First-principles data

gaseous [Lu(OiPr)3]2
functional: PBE0-D3(BJ)
shortest Lu-O bond in the coordination sphere of the central atom: 1.994 Å
longest Lu-O bond length, centre to ligand: 2.191 Å
intrinsic atomic orbital charge on the central Lu: 1.25 e
q_Bader(Lu), central atom: 2.21 e
d(M···M), M = central atom: 3.390 Å